Computed values

Q: What does r2SCAN give for ordered Ge₀.₇₅Si₀.₂₅ [Pmma, #51] (+3% biaxial strain parallel to (010), zero out-of-plane strain) (remark: without LO-TO splitting)?
A: The highest optical phonon frequency at Γ is 381 cm^-1.

Task: estimate the MACE-MPA-0 (machine-learned potential) result for Ba3Au2Cd2As4 [P-3m1] (remark: without LO-TO splitting).
Answer: highest optical phonon frequency at Γ 149 cm^-1

Q: What does r2SCAN give for AsIn₃Se₄Zn [P1, #1] (remark: without LO-TO splitting)?
A: The highest optical phonon frequency at Γ is 229 cm^-1.

Q: What does MACE-MPA-0+D3(BJ) (machine-learned potential) give for ordered GaTe₀.₇₅Se₀.₂₅ [P3m1, #156] (+2.25% [0001]/[11-20] shear strain) (remark: without LO-TO splitting)?
A: The highest optical phonon frequency at Γ is 257 cm^-1.

Q: What does r2SCAN give for Ga4AlAs5 [I-4m2] (remark: without LO-TO splitting)?
A: The highest optical phonon frequency at Γ is 386 cm^-1.

Task: estimate the PET-MAD-S 1.6 (machine-learned potential) result for Ag₈Ba₂HgZn [P-6m2, #187] (remark: without LO-TO splitting).
Answer: highest optical phonon frequency at Γ 185 cm^-1

Task: estimate the r2SCAN result for AgF₆K₂Na [Fm-3m, #225] (remark: doubtful: the cells may be in different spin or electronic states, so their differences needn't come from the stated change; without LO-TO splitting).
Answer: highest optical phonon frequency at Γ 492 cm^-1

Q: What does HSE06+D3(BJ) give for Hf3Zr2S6Se4 [P3m1] (at 1 GPa) (remark: without LO-TO splitting)?
A: The highest optical phonon frequency at Γ is 367 cm^-1.

Q: What does PBEsol give for CoFe₂ [P-3m1, #164] (ε_biax = +1.5% in the (0001) plane) (remark: without LO-TO splitting)?
A: The highest optical phonon frequency at Γ is 294 cm^-1.

Task: estimate the PBEsol result for F₆ScTl [R-3, #148] (remark: without LO-TO splitting).
Answer: highest optical phonon frequency at Γ 581 cm^-1

Task: estimate the PBEsol result for ordered Al₀.₂₅In₀.₇₅P [P-43m, #215] (under uniaxial strain of -1% in the [111] direction) (remark: without LO-TO splitting).
Answer: highest optical phonon frequency at Γ 400 cm^-1

Q: What does HSE06+D3(BJ) give for Al₃Ga₃S₃Se₂Te [P31m, #157] (remark: without LO-TO splitting)?
A: The highest optical phonon frequency at Γ is 438 cm^-1.

Task: estimate the r2SCAN result for AlW₃ [P4/mmm, #123] (remark: without LO-TO splitting).
Answer: highest optical phonon frequency at Γ 349 cm^-1

Q: What does SevenNet-0 (machine-learned potential) give for Ag₃AuCu₂Sn₂ [Amm2, #38] (remark: without LO-TO splitting)?
A: The highest optical phonon frequency at Γ is 159 cm^-1.

Q: What does PET-OMat-S (machine-learned potential) give for Hg2SiGePAs3 [P1] (remark: without LO-TO splitting)?
A: The highest optical phonon frequency at Γ is 406 cm^-1.

Task: estimate the r2SCAN result for Y3SbSe2 [Immm] (remark: without LO-TO splitting).
Answer: highest optical phonon frequency at Γ 219 cm^-1

Task: estimate the PET-OMat-S (machine-learned potential) result for V5Ni [Cmmm] (remark: without LO-TO splitting).
Answer: highest optical phonon frequency at Γ 290 cm^-1

Q: What does r2SCAN give for GaRuSr₂ [R3m, #160] (remark: without LO-TO splitting)?
A: The highest optical phonon frequency at Γ is 246 cm^-1.

Task: estimate the PET-OMat-S (machine-learned potential) result for AlCo₂Ni [P4/mmm, #123] (under uniaxial strain of -3% in the [110] direction) (remark: without LO-TO splitting).
Answer: highest optical phonon frequency at Γ 375 cm^-1

Task: estimate the MACE-MPA-0+D3(BJ) (machine-learned potential) result for ordered HgSe₀.₄Te₀.₆ [R3m, #160] (remark: without LO-TO splitting).
Answer: highest optical phonon frequency at Γ 156 cm^-1

Task: estimate the HSE06 result for AsF₅Rb₂ [I4mm, #107] (at the lattice parameters of Cs₂AsF₅) (remark: without LO-TO splitting).
Answer: highest optical phonon frequency at Γ 620 cm^-1

Q: What does r2SCAN give for Cs3AuI2 [I4/mmm] (on the lattice of Rb3AuI2) (remark: without LO-TO splitting)?
A: The highest optical phonon frequency at Γ is 96 cm^-1.

Q: What does LDA give for CuRuTi₂ [Fm-3m, #225] (remark: without LO-TO splitting)?
A: The highest optical phonon frequency at Γ is 259 cm^-1.

Task: estimate the SevenNet-0 (machine-learned potential) result for Li₃NbSe₂Te₂ [Cmm2, #35] (remark: without LO-TO splitting).
Answer: highest optical phonon frequency at Γ 361 cm^-1

Task: estimate the MACE-MPA-0 (machine-learned potential) result for AlAs₃Ga₃Sb [Amm2, #38] (remark: without LO-TO splitting).
Answer: highest optical phonon frequency at Γ 316 cm^-1

Q: What does PBEsol give for Ac₄SSe₃Te₂ [Cm, #8] (under uniaxial strain of -0.5% in the [010] direction) (remark: without LO-TO splitting)?
A: The highest optical phonon frequency at Γ is 229 cm^-1.

Q: What does SevenNet-0 (machine-learned potential) give for BeMn₃Te₄ [P3m1, #156] (remark: not the ground state; without LO-TO splitting)?
A: The highest optical phonon frequency at Γ is 418 cm^-1.

Q: What does optPBE-vdW give for HfMgPtZn [F-43m, #216] (at 10 GPa) (remark: without LO-TO splitting)?
A: The highest optical phonon frequency at Γ is 289 cm^-1.

Task: estimate the AM05 result for Au₂HfIn [Fm-3m, #225] (remark: without LO-TO splitting).
Answer: highest optical phonon frequency at Γ 130 cm^-1

Q: What does AM05 give for BaCuSb [P-6m2, #187] (remark: without LO-TO splitting)?
A: The highest optical phonon frequency at Γ is 189 cm^-1.

Task: estimate the PBEsol result for TaW₃ [P4/mmm, #123] (remark: without LO-TO splitting).
Answer: highest optical phonon frequency at Γ 219 cm^-1

Q: What does SevenNet-l3i5 (machine-learned potential) give for TiNbRh2Pt2Zn2 [C222] (remark: without LO-TO splitting)?
A: The highest optical phonon frequency at Γ is 216 cm^-1.